DFT results

Q: What does PBEsol on rescaled r2SCAN geometries give for chlorine trapped by the silicon vacancy in IrSi [Pnma] (Cl next to 6 Ir and 2 Si) (remark: not checked against measurements; the small cell strains the interstitial, raising its energy)?
A: The binding energy of interstitial chlorine to the vacancy excluding ZPE (positive for attraction) is 4.46 eV and the Eb(Cl–vacancy) for interstitial Cl (positive = bound, incl. r²SCAN ZPE) is 4.48 eV.

Q: What does RPBE on rescaled r2SCAN geometries give for chlorine trapped by the nickel vacancy in Ni2Si [Pnma] (the lowest of the inequivalent Ni sites, Cl next to 8 Ni, one Si atom moved from its own site to a site of Ni) (remark: not checked against measurements; the small cell strains the interstitial, raising its energy; includes the vacancy's move to another kind of site)?
A: The binding energy of interstitial chlorine to the vacancy excluding ZPE (positive for attraction) is 1.96 eV and the Eb(Cl–vacancy) for interstitial Cl (positive = bound, incl. r²SCAN ZPE) is 1.97 eV.